First-principles data

HSE06 run on SrTa2O4 [Pbcm] finished: theoretical minimum direct band gap = 2.11 eV, theoretical band gap including spin-orbit coupling = 1.77 eV, ρ = 9.19 g/cm3, energy above the convex hull of competing phases = 66 meV/atom
PBEsol run on Y5Si3 [I4/mcm] finished: volume = 23.3 A^3/atom
r²SCAN+U run on cubic pyrochlore Bi2Ti2O7 finished: incompressibility = 190 GPa
PBEsol run on Al23O7 [P3m1] finished: E_form = -1.12 eV per atom
r2SCAN run on ZnSc4In2SnS12 [P21] finished: ρ = 3.25 g/cm3, energy above the convex hull of competing phases = 59 meV/atom, cohesive energy per atom = 4.46 eV per atom
HSE06 run on Ca3AsN [Pnma] finished: theoretical minimum direct band gap = 1.70 eV, theoretical band gap including spin-orbit coupling = 1.67 eV
r2SCAN run on OsSbP [P21/c] finished: E_form = -0.25 eV per atom
r2SCAN run on V5NiRh2 [P-4m2] finished: E_form = -0.29 eV per atom